Within transition-state theory on optB88-vdW//r2SCAN+rVV10, the reaction Ru(cymene)(chd) → Ru(cymene)* + chd* (Ru(cymene)(chd) = (1,3-cyclohexadiene)(p-cymene)ruthenium) at a full inhibitor layer of aniline (bound by aniline → C6H6N* + ½ H2; 4.5 per nm²) on TiN(100) (clean surface) (A = 1.78 nm², P = 10 Pa) (remark: not checked against measurements; a surface atom is drawn up, over an unknown barrier; from a constrained structure, not a true saddle; the final products' energy is unknown; with estimated vibrations) is found to have a log10 of the net rate per site in s⁻¹, ignoring competing reactions (150 °C) of -64.9, a log10 of the net rate per site in s⁻¹, ignoring competing reactions (250 °C) of -53.0 and a log10 of the net rate per site in s⁻¹, ignoring competing reactions (350 °C) of -44.8. Within transition-state theory on HSE06-D3(BJ)//r2SCAN+rVV10, the reaction O-H* + Co(iPr-amd)2 → O-Co(iPr-amd)* + HiPr-amd (Co(iPr-amd)2 = bis(N,N'-diisopropylacetamidinato)cobalt) on amorphous SiO₂ surface bearing 4.1 OH groups per nm² (A = 1.45 nm², P = 10 Pa) (remark: r2SCAN+rVV10 missed its lab check on sticking probabilities; from a constrained structure, not a true saddle; its electronic state is in doubt; one patch of a glass that a learned potential made; the slab has a lower form; with estimated vibrations) is found to have a log10 of the net rate per site in s⁻¹, ignoring competing reactions (150 °C) of 0.4, a log10 of the net rate per site in s⁻¹, ignoring competing reactions (250 °C) of 0.5, a log10 of the net rate per site in s⁻¹, ignoring competing reactions (350 °C) of -0.5 and a log10 of the net rate per site in s⁻¹, ignoring competing reactions (450 °C) of -1.5. Within transition-state theory on optB88-vdW//r2SCAN+rVV10, the reaction O-[C3H7Cl2Si]* + HfCl4 → O-HfCl3* + [C3H7Cl2Si]Cl* at a full inhibitor layer of trichloro(propyl)silane (bound by Si(nPr)Cl3 + H* → SiC3H7Cl2* + HCl; 2.5 per nm²), less one molecule per cell, on amorphous HfO2 with 6.7 OH per nm² (1.19 nm² cell, gas at 10 Pa) (remark: not checked against measurements; an unconfirmed saddle; one patch of a glass that a learned potential made; with estimated vibrations) is found to have a log10 of the rate constant of the reaction from the adsorbed state in s⁻¹ (250 °C) of 0.1. The reaction RuO4 → RuO3* + O* at a full inhibitor layer of butyltrihydroxysilane (bound by Si(nBu)(OH)3 → SiC4H11O3* + ½ H2; 5.1 per nm²), less one molecule per cell, on clean ruthenium (0001) surface (A = 1.57 nm², P = 10 Pa) was studied in transition-state theory on r2SCAN+rVV10 (remark: not checked against measurements; from a constrained structure, not a true saddle; the adsorbed precursor is ionized, so this holds only at about one per cell; the reference layer relaxed to a lower form; the top may be a constrained point on the way into the layer; with estimated vibrations), where its log10 of the net rate per site in s⁻¹, ignoring competing reactions (150 °C) equals 3.3, its log10 of the net rate per site in s⁻¹, ignoring competing reactions (250 °C) equals 4.1 and its log10 of the net rate per site in s⁻¹, ignoring competing reactions (350 °C) equals 4.0. Within transition-state theory on ωB97M-V//r2SCAN+rVV10, the reaction Co(C5H5)* + H2 → CoH(C5H5)* + H* (with that H on an atom that held the fragment) on amorphous Si3N4 with 4.3 NH2 and 4.3 NH per nm², carrying the product of N-H* + CoCp2 → N-Co(C5H5)* + CpH (A = 1.16 nm², P = 10 Pa) (remark: not checked against measurements; a bond of the adsorbed molecule is much longer than in the gas; includes a rearrangement of the surface; its edge-sharing tetrahedra may be unusually reactive; one patch of a glass that a learned potential made; the precursor's own reaction is doubtful; the product can fall back, so it assumes a further step that takes 1 s; the reference surface relaxed to a lower form; the slab has a lower form) is found to have a log10 of the net rate per site in s⁻¹, ignoring competing reactions (150 °C) of -3.9, a log10 of the net rate per site in s⁻¹, ignoring competing reactions (250 °C) of -5.1, a log10 of the net rate per site in s⁻¹, ignoring competing reactions (350 °C) of -6.0 and a log10 of the net rate per site in s⁻¹, ignoring competing reactions (450 °C) of -6.6. Within transition-state theory on rev-vdW-DF2//r2SCAN+rVV10, the reaction MoO2Cl2 → MoO2Cl* + Cl* at a full inhibitor layer of CF3C2H4SH (bound by CF3C2H4SH → C3H4SF3* + ½ H2; 5.9 per nm²) on clean molybdenum (110) surface (A = 1.54 nm², P = 10 Pa) (remark: not checked against measurements; from a constrained structure, not a true saddle; the inhibitors move aside, over an unknown barrier; the rate leaves out the wait in a deeper state, so may be far too fast; the top may be a constrained point on the way into the layer; with estimated vibrations) is found to have a log10 of the reverse rate constant in s⁻¹ (400 °C) of -24.7 and a log10 of the reaction probability per collision (400 °C) of -29.7. Within transition-state theory on rev-vdW-DF2//r2SCAN+rVV10, the reaction C2H6Si* → CH3* + CH3Si* at a full inhibitor layer of dichlorodimethylsilane (bound by SiMe2Cl2 → SiC2H6* + 2 Cl*; 2.0 per nm²) on clean tungsten (110) surface (surface cell area 1.48 nm²) (remark: r2SCAN+rVV10 missed its lab check on layers' densities and losses; other bonds change too; with estimated vibrations) is found to have a Arrhenius activation energy of the forward reaction (250 °C) of 0.37 eV, a log10 of the rate constant of the forward reaction in s⁻¹ (250 °C) of 9.7 and a log10 of the forward rate per site in s⁻¹, ignoring the reverse reaction (250 °C) of 9.7. Within transition-state theory on rev-vdW-DF2//r2SCAN+rVV10, the reaction Ru(tmm)(CO)3 → C7H5O3Ru* + H* (by C-H scission; Ru(tmm)(CO)3 = tricarbonyl(trimethylenemethane)ruthenium) at a full inhibitor layer of butanal (bound by butanal → C4H7O* + ½ H2; 6.1 per nm²), less one molecule per cell, on clean cobalt (0001) surface (A = 1.47 nm², P = 10 Pa) (remark: not checked against measurements; an unconfirmed saddle; assumes that the H is carried off; the inhibitors move aside, over an unknown barrier; the reference layer relaxed to a lower form; the top may be a constrained point on the way into the layer; with estimated vibrations) is found to have a log10 of the net rate per site in s⁻¹, ignoring competing reactions (150 °C) of -20.5, a log10 of the net rate per site in s⁻¹, ignoring competing reactions (250 °C) of -16.8 and a log10 of the net rate per site in s⁻¹, ignoring competing reactions (350 °C) of -14.3. Within r2SCAN+rVV10, the reaction Ru(acac)3 → C15H20O6Ru* + H* (by C-H scission; Ru(acac)3 = tris(acetylacetonato)ruthenium) on clean (001) surface of C54-TiSi₂ (surface cell area 1.57 nm²) (remark: crowded by its periodic images; other bonds change too; the slab has a lower form) is found to have a Bader charge of the reacting Ti atom at the transition state of 1.35 e, a Bader charge of the reacting C atom at the transition state of -0.30 e and a Bader charge of the reacting H atom at the transition state of -0.48 e. Within transition-state theory on optB88-vdW//r2SCAN+rVV10, the reaction C2H5S2* → C2H5S* + S* at a full inhibitor layer of 1,2-ethanedithiol (bound by ethanedithiol → C2H5S2* + ½ H2; 6.1 per nm²) on clean copper (111) surface (surface cell area 1.48 nm²) (remark: r2SCAN+rVV10 missed its lab check on layers' densities and losses; a surface atom is also pulled from its site; the product can fall back, so it assumes a further step that takes 1 s; the products may lie far above their lowest places; with estimated vibrations) is found to have a log10 of the net rate per site in s⁻¹, ignoring competing reactions (150 °C) of -6.1, a log10 of the net rate per site in s⁻¹, ignoring competing reactions (250 °C) of -5.0, a log10 of the net rate per site in s⁻¹, ignoring competing reactions (350 °C) of -4.2 and a log10 of the net rate per site in s⁻¹, ignoring competing reactions (450 °C) of -3.7. The reaction C3H9OSi* + H* → C3H10OSi at a full inhibitor layer of (dimethylamino)trimethylsilane (bound by SiMe3(NMe2) + H* → SiC3H9* + C2H7N; 2.8 per nm²) on hydroxyl-covered wurtzite ZnO(0001) (bridging OH coverage 5.6 nm⁻²) (surface cell area 1.44 nm²) was studied in HSE06-D3(BJ)//r2SCAN+rVV10 (remark: r2SCAN+rVV10 missed its lab check on layers' densities and losses; the polar slab has an unscreened field), where its reaction energy (to the adsorbed products) equals 1.17 eV, its reaction energy (to the separated products) equals 2.84 eV and its desorption energy of the gaseous product equals 1.67 eV. The reaction Ge-H* + SnCl4 → Ge-SnCl3* + HCl on H-passivated Ge(100)-2×1 with each dimer atom bonded to one H (A = 1.28 nm², P = 10 Pa) was studied in transition-state theory on rev-vdW-DF2//r2SCAN+rVV10 (remark: this method missed its lab check on sticking probabilities; an approximate top, which may be no true saddle), where its log10 of the rate constant of the reaction from the adsorbed state in s⁻¹ (250 °C) equals 4.2. The reaction O-H* + Zr(NMe2)4 → O-Zr(NMe2)3* + HNMe2 (Zr(NMe2)4 = tetrakis(dimethylamido)zirconium) at a full inhibitor layer of butanethiol (bound by BuSH + OH* → C4H9S* + H2O; 3.0 per nm²), less one molecule per cell, on hydroxylated monoclinic ZrO₂(1̄11) facet bearing 4.5 bridging OH groups per square nanometer (surface cell area 1.33 nm²) was studied in ωB97M-V//r2SCAN+rVV10 (remark: not checked against measurements; other bonds change too), where its reaction energy (from the separated reactants to the adsorbed products) equals -1.79 eV and its reaction energy (from the separated reactants to the separated products) equals -0.90 eV. The reaction GeCl4 → GeCl3* + Cl* on Si₀.₅Ge₀.₅(100)-(2×1):H (1 H per dimer atom) (A = 1.22 nm², P = 10 Pa) was studied in transition-state theory on rev-vdW-DF2//r2SCAN+rVV10 (remark: this method missed its lab check on sticking probabilities; one random arrangement of the alloy; other bonds change too; with estimated vibrations), where its log10 of the rate constant of the reaction from the adsorbed state in s⁻¹ (250 °C) equals -0.7. MoO2Cl2 adsorbed on a full inhibitor layer of aniline (bound by aniline → C6H6N* + ½ H2; 3.9 per nm²) on clean c-TaN(100), distorted (A = 1.54 nm², P = 10 Pa) was studied in transition-state theory on rev-vdW-DF2//r2SCAN+rVV10 (remark: not checked against measurements; its electronic state is in doubt; the adsorbed precursor is ionized, so this holds only at about one per cell; the ideal slab's distortion is peculiar to this cell; with estimated vibrations), where its log10 of the equilibrium fractional coverage by the intact molecule, ignoring reactions (400 °C) equals -4.9. Within transition-state theory on optB88-vdW//r2SCAN+rVV10, the reaction Mo(MeCp)(CO)(NO)* + H2 → MoH(CO)(NO)* + MeCpH on AlN(0001), with NH2 on three in four of the top Al atoms and NH3 on the rest, carrying the product of Mo(MeCp)(CO)2(NO) → Mo(MeCp)(CO)(NO)* + CO (A = 1.00 nm², P = 10 Pa) (remark: not checked against measurements; the adsorbed and transition states count from slightly different forms of the surface; the polar slab has an unscreened field; the reference surface relaxed to a lower form) is found to have a log10 of the rate constant of the reaction from the adsorbed state in s⁻¹ (250 °C) of -3.4.